bare Co(0001), ordered monolayer of the carboxylic acid C5H10O2 (R-COOH → RCOO* + ½ H2, R = butyl), 3.81 molecules per nm², 1 per cell by BEEF-vdW on rev-vdW-DF2 geometries (remark: not checked against measurements; uncertain by about 0.2 μB) → spin moment of the ferromagnetic slab after coating minus that before 0.0 μB per molecule